Simulation summary

gaseous NiHBrCl2; PW6B95-D3(BJ)//ωB97X-D3(BJ) (remark: spin-contaminated; a species has a lower, rearranged form); energy of the triplet relative to the singlet: 0.9 kJ/mol
gaseous Mo(CH3CH(CH3)O)(N(CH3)2)3; ωB97M-V//ωB97X-D3(BJ); energy of the triplet relative to the singlet: 36.6 kJ/mol
gaseous RuCl3F; PBE0-D3(BJ)//ωB97X-D3(BJ) (remark: a ground state's spin is unsure); energy of the triplet relative to the singlet: 8.1 kJ/mol; energy of the quintet relative to the singlet: -6.2 kJ/mol
gaseous WH2(PH2)Cp; ωB97M-V//ωB97X-D3(BJ); energy of the triplet relative to the singlet: 20.5 kJ/mol
gaseous Ru(SiCl3)Cl3; PBE0-D3(BJ)//ωB97X-D3(BJ); energy of the triplet relative to the singlet: 3.8 kJ/mol
gaseous RhBrCl2; PBE0-D3(BJ)//ωB97X-D3(BJ) (remark: a ground state's spin is unsure); energy of the triplet relative to the singlet: -13.8 kJ/mol; energy of the quintet relative to the singlet: 10.4 kJ/mol